1. Y$_8$C$_3$OS$_4$ (R-3m): r2SCAN λ⟨ω²⟩ 337 meV², ω$_{log}$ (r2SCAN, with any SOC correction) 27.3 meV
2. Ti2Ta3Mo4 (P-3m1): r2SCAN V/N 16.5 Å3/atom
3. PbC4O4 (I4/mcm): r2SCAN+rVV10 (remark: with a line 86% as strong at 151 cm⁻¹) frequency of the most intense Raman mode in the 120–400 cm⁻¹ range 195 cm⁻¹
4. LiSb$_3$O$_8$ (10-1) (P2$_1$/c): r2SCAN specific surface energy 1.37 J m-2
5. BaAl$_2$Sb$_2$O$_7$ (01-12) (R32): r2SCAN specific surface energy 0.87 J m-2
6. Sc$_8$HfN$_6$ (R-3): r2SCAN net magnetization 0.00 Bohr magnetons per atom
7. CaMgS2 (R-3m): r2SCAN's bands fitted to HSE06's (with spin-orbit coupling) HSE06+SOC band gap of the bands used 3.76 eV
8. Hf$_2$Zr$_2$O (C2/m): r2SCAN net magnetization 0.00 Bohr magnetons per atom
9. zincblende beryllium polonide: DD-r2SCANH with spin-orbit coupling excess of the smallest direct bandgap over the fundamental bandgap at the DD-r2SCANH level 0.27 eV
10. AlMoO$_4$ (Cmmm): Boltzmann equation in r2SCAN+U (remark: without scattering by spins) lattice thermal conductivity anisotropy κ$_{max}$/κ$_{min}$ at 300 K (r2SCAN+U, BTE) 1.31, r2SCAN+U BTE phonon thermal conductivity κ$_{ph}$ in the direction of poorest heat conduction at 300 K 18.24 W/mK, average lattice thermal conductivity at 300 K from the Boltzmann transport equation with r2SCAN+U 21.81 W/mK
11. 2H delafossite cuprous chromite: r2SCAN+U MFP above which phonons contribute half of κ$_L$ at 300 K from the Boltzmann transport equation with r²SCAN+U 135.8 nm, Γ$_{4ph}$/Γ$_{total}$ of heat-carrying phonons at 300 K (r2SCAN+U, BTE) 13.0 %
12. AgCd$_2$InS$_4$ (Cm): HSE06 V/N 25.2 Å3/atom
13. GeSb$_{12}$O$_{20}$ (I23): r2SCAN V/N 15.0 Å3/atom
14. HfSnO$_4$ (Cmmm): G₀W₀@r2SCAN (with r2SCAN's spin-orbit coupling added) smallest direct bandgap in single-shot GW (G₀W₀) with spin–orbit effects 4.69 eV, calculated direct QP gap minus fundamental QP gap (G_0W_0, SOC included) 0.00 eV
15. W6Ni7 (R-3m): r2SCAN ΔH$_f$ 0.01 eV/atom
16. Pr$_4$As$_3$Se (Cmmm): r2SCAN (remark: 4f moments left out) net magnetization 0.00 Bohr magnetons per atom
17. Tm3B5O12 (Pmna): HSE06 (remark: 4f levels left out) calculated band gap E$_g$ 7.16 eV
18. La4Sn2O (I4/mmm): r2SCAN maximum magnetic moment on an individual atom 0.18 Bohr magnetons, saturation magnetic polarisation J$_s$ 0.08 T, abs(P(E$_F$)) 46 %
19. mullite-type Bi$_2$Al$_4$O$_9$: HSE06 calculated lowest direct bandgap 4.19 eV, theoretical density 6.21 g/cm3, energy relative to competing phases -27 meV/atom [lab value: density = 6.12 g/cm³]
20. CrPSe$_2$S$_2$ (C2/m): HSE06 calculated lowest direct bandgap 1.46 eV
21. rutile (titania), (301) surface plane: r2SCAN specific surface energy 1.09 J m-2 [lab value: TiO2 (rutile, P42/mnm): mean surface energy = 2.2 J/m² (surface enthalpy)]
22. SrPd$_2$Ga$_2$ (112) (P4/nmm): r2SCAN specific surface energy 0.93 J m-2
23. Ba$_2$Sr$_2$CaTi$_5$O$_{15}$ (Pm): r2SCAN modulus of rigidity (G) 66 GPa, elastic modulus 169 GPa
24. Li$_2$TeO$_4$ (lithium tellurate) (P2$_1$/c): r2SCAN+rVV10 calculated band gap E$_g$ 3.08 eV